PET-OMat-S (machine-learned potential) predicts that YAuTe₂ in R3̄m, No. 166 has a ΔHf of -0.85 eV atom⁻¹.
r2SCAN gives Pt₅Ga in Cmmm, No. 65 a ΔHf of -0.30 eV atom⁻¹.
SevenNet-l3i5 (machine-learned potential) gives VRh₂Ni in P4/mmm, No. 123 a ΔHf of -0.31 eV atom⁻¹.
PBEsol gives TaWGeSi₃ in P4mm, No. 99 (+1.6% biaxial strain in the (100) plane) a volume of 14.5 Å³/atom.
PBEsol gives La3Y3In3Mg2Al in Imm2 a bulk modulus B of 54 GPa.
PBEsol gives Al₇Sb in P6̄m2, No. 187 a bulk modulus B of 71 GPa.
r2SCAN gives TiVC₂ in R3m, No. 160 (remark: without LO-TO splitting) a maximum zone-center phonon frequency (no LO-TO splitting) of 706 cm^-1.
HISS+SOC predicts that Na2CdSnTe4 in I-4 has a volume of 38.2 Å³/atom.
When GeSe2 (P21/c) is measured, the band gap is 2.5 eV (crystalline). HSE06 predicts that cristobalite-like GeSe₂ in I4̄2d, No. 122 has a calculated direct band gap of 2.644 eV.
HSE06 gives Ag₂HgSiSe₄ in I4̄2m, No. 121 a calculated Eg of 0.90 eV.
HSE06 predicts that CdHg₃S₄ in R3m, No. 160 (at 0.5 GPa) has a volume of 25.6 Å³/atom.
r²SCAN+rVV10 predicts that ZrZnCu₄ in F4̄3m, No. 216 (on the lattice of ZrAuCu4) has a density of states N(E) averaged over approximately EF ± 0.2 eV of 0.242 states/eV per atom.